compound & symmetry & method & result \\
\hline
AgAlS2 & Pna21 & r2SCAN & mean on site force constant (Ag) 45 N/m; mean on site force constant (Al) 201 N/m; mean on site force constant (S) 155 N/m \\
Ba$_5$P$_2$O$_2$ & Fmmm, no. 69 & r²SCAN+rVV10 & mean on site force constant (Ba) 75 N/m; mean on site force constant (P) 58 N/m; mean on site force constant (O) 74 N/m \\
AuGaSe2 & P42/m & r²SCAN+rVV10 & mean on site force constant (Au) 115 N/m; mean on site force constant (Ga) 147 N/m; mean on site force constant (Se) 143 N/m \\
Sr$_3$BiAs & Pmmn, no. 59 & r²SCAN+rVV10 & mean on site force constant (Sr) 61 N/m; mean on site force constant (Bi) 61 N/m; mean on site force constant (As) 78 N/m \\
natisite-type Li$_2$VSiO$_5$ & - & r²SCAN+U & mean on site force constant (Li) 53 N/m; mean on site force constant (V) 581 N/m; mean on site force constant (Si) 723 N/m; mean on site force constant (O) 297 N/m \\
Ca2Al2O5 & Fmmm & r2SCAN & mean on site force constant (Ca) 166 N/m; mean on site force constant (Al) 364 N/m; mean on site force constant (O) 229 N/m \\
Mg$_{31}$NiO$_{32}$ & Pm$\bar{3}$m, no. 221 & r²SCAN+U & mean on site force constant (Mg) 194 N/m; mean on site force constant (Ni) 206 N/m; mean on site force constant (O) 202 N/m \\
Zn2Mo3O8 & P63mc & r²SCAN+U & mean on site force constant (Zn) 152 N/m; mean on site force constant (Mo) 581 N/m; mean on site force constant (O) 243 N/m \\
Sb$_4$Se$_3$S$_3$ & P2$_1$/m, no. 11 & r²SCAN+rVV10 & mean on site force constant (Sb) 106 N/m; mean on site force constant (Se) 96 N/m; mean on site force constant (S) 91 N/m \\
KW$_3$Cl$_9$ & P$\bar{3}$1m, no. 162 & r²SCAN+U & mean on site force constant (K) 12 N/m; mean on site force constant (W) 268 N/m; mean on site force constant (Cl) 105 N/m \\
HfNb$_3$O$_6$ & R$\bar{3}$, no. 148 & r2SCAN & mean on site force constant (Hf) 374 N/m; mean on site force constant (Nb) 404 N/m; mean on site force constant (O) 211 N/m \\
Li$_2$Si$_2$O$_5$ & Pbcn, no. 60 & r2SCAN & mean on site force constant (Li) 74 N/m; mean on site force constant (Si) 771 N/m; mean on site force constant (O) 358 N/m \\
Ba$_5$V$_3$O$_{12}$F apatite & - & r2SCAN & mean on site force constant (Ba) 99 N/m; mean on site force constant (V) 825 N/m; mean on site force constant (O) 219 N/m; mean on site force constant (F) 51 N/m \\
ErAgW$_2$O$_8$ & C2/m, no. 12 & r2SCAN & mean on site force constant (Ag) 44 N/m; mean on site force constant (Er) 200 N/m; mean on site force constant (W) 797 N/m; mean on site force constant (O) 259 N/m \\
CdSO₄ (cadmium sulfate) & Cmcm & r2SCAN & mean on site force constant (Cd) 131 N/m; mean on site force constant (S) 1213 N/m; mean on site force constant (O) 358 N/m \\
SrNi$_2$Al$_9$ & P6/mmm, no. 191 & r2SCAN & mean on site force constant (Sr) 44 N/m; mean on site force constant (Ni) 182 N/m; mean on site force constant (Al) 111 N/m \\